Calculated properties

Crystal  Symmetry  Case  Functional  Remark  Result
In4As3Sb  P1  neutral As-on-Sb antisite, 32-atom cell, from the pure elements  r²SCAN  -  ΔEf -0.31 eV
Rb3NaRu2O8  P-3m1  neutral Rb vacancy (6-fold site), 42-atom cell, from the pure elements  N12  doubtful: it includes the strain energy of another functional's geometry  ΔEf 2.91 eV
Fr4RbBr5(010) surface  Immm  10.9 Å film  GGA-PBEsol  -  ionization potential 5.62 eV
Mg2Pb2Se3Te  P1  (010) surface, 8.3 Å film  DFT-LDA  -  ionization potential 5.07 eV
Si7GeSn6  Imm2  neutral missing Sn atom (V_{Sn}) (site 5 of 6), 28-atom cell  r²SCAN  -  theoretical ε(lowest unoccupied) − ε(highest occupied) 0.000 eV
Sc4Ni4GaSi3  P2/m  -  GGA-PBEsol  -  mean density of states in a window of roughly ±0.4 eV centred on EF 0.715 states/eV per atom; modulus of rigidity (Hill average) 81.55 GPa; Hill-averaged Young's modulus 206.0 GPa; highest Γ-point phonon frequency of the simulation cell 425.8 cm⁻¹; mixing enthalpy with respect to Imma ScNiGa and Imma ScNiSi 3.828 meV/atom; Voigt-Reuss-Hill Poisson ratio ν_VRH 0.263
IrB3(11-20) surface  P-6m2  8.7 Å film  r²SCAN  -  average nearest-neighbor distance 1.799 Å; height difference between the highest and lowest nuclei in the film 7.387 Å; minimum interatomic distance 1.579 Å
Ni5Ge(110) surface  Cmme  6.0 Å film  BEEF-vdW  doubtful: it includes the strain energy of another functional's geometry  E_surf 1.63 J m-2
Ag2CdZn3Ga2S8  P1  Ge-for-Ga substitution (Ge_{Ga}) (site 2 of 2), 1 in 4  HSE  -  substitution energy E_sub 2.35 eV
PdAg2F5  C2/c  (100) surface, 10.0 Å film  HSE  -  work function Φ 5.94 eV
Ti3Cu4Al2  P-3m1  -  EAM (force field)  -  volume per atom 15.1 Å3/atom
GaAlB2P4  Cm  -  HSE  -  electron band mass 0.36 m_e
TaW3S2Se6  P3m1  N-for-S substitution (N_{S}) (site 2 of 2), 1 in 6  r2SCAN+D3(BJ)  -  substitution energy E_sub 1.91 eV
Mo2SSeTe2  Pm  neutral antisite S on the Mo sublattice (S_{Mo}) (next to 1 S, 1 Se and 4 Te), 36-atom cell, from the pure elements  DFT-LDA  doubtful: it includes the strain energy of another functional's geometry  ΔEf 3.79 eV
MnCoPtGa(110) surface  F-43m  4.2 Å film  HSEsol  -  mean density of states in a window of roughly ±0.2 eV centred on EF 0.330 states/eV per atom; spin polarization near EF -26.09 %; max. atomic spin moment ms 4.246 μB
Cu2Ge3O8  C2/m  -  GGA-PBEsol  not the ground state  bulk elastic modulus 151 GPa